Q: What does DFT (PBE) give for PbCd₂SSe₂ [P3̄m1, #164]?
A: The lattice constant a is 4.105 Å, the lattice parameter c is 10.10 Å, the mass density is 7.006 g/cc and the ⟨d_NN⟩ is 2.869 Å.